Calculated properties

When interstitial O in alpha-quartz SiO2 (P3221) (net spin 0 μB at charge 0 and 1 μB at charge -1) is calculated with r2SCAN meta-GGA (remark: a lower electronic state was found; from an extrapolated curve; such values missed their lab check), the Franck–Condon energy EFC in final charge state -1, from the ground-state geometry of initial charge state 0 is 5.66 eV and the Huang-Rhys parameter for charge state -1, from the relaxed geometry of charge state 0 is 110.

When hydrogen impurity at the (10-11)[1-210] symmetric tilt boundary in hexagonal close-packed ruthenium (preferred segregation site, areal solute density 1/0.66 nm⁻²) is calculated with r2SCAN meta-GGA, the smallest H-Ru spacing around the H solute is 1.92 angstrom, the net atomic charge of the H solute (Bader) is -0.23 e and the Voronoi volume of the H solute is 7.7 Å³.

When an In atom (bonded to 5 O at 2.06 to 2.21 Å) in amorphous In-Ga-Zn oxide (In:Ga:Zn = 2:1:2) (defect-free, quenched sample 2) is calculated with r2SCAN with semicore states (remark: such values missed their lab check, which had only other elements; a learned potential made the glass), the ¹¹⁵In nuclear quadrupole coupling constant (C_Q) is 121 MHz.

We ran r2SCAN meta-GGA on interstitial O in Rh (Fm-3m) (most stable site, O next to 4 Rh) and found that its minimum O-Rh distance is 1.92 angstrom and its O offset from the nearest ideal Rh position is 1.65 angstrom.